First-principles data

Within r2SCAN, Zr6GaBi2 (P-62m) is found to have a formation energy per atom of -0.5 eV/atom.

tetragonal Ag1 Al1 Ru1 Ti1(100) surface (No. 119) (3.7 Å thick film) was studied in HSEsol (remark: doubtful: it includes the strain energy of another functional's geometry), where its surface formation energy equals 1.6 J m-2.

Sn substituting for Mg in wolframite-type MgMoO4 (P2/c) (1 in 4) was studied in r2SCAN, where its length of lattice vector a equals 4.721 Å, its cell parameter along the b axis equals 5.676 Å, its c equals 4.976 Å, its mean dopant–neighbour distance over the 6 closest atoms equals 2.099 Å and its volumetric strain based on volume per atom equals 2.079 %.

Within r2SCAN+SOC, orthorhombic Ag1 B4 Ni7 (No. 74) (intermediate pair) is found to have a density of states N(E) averaged over approximately EF ± 0.4 eV of 0.565 states/eV per atom.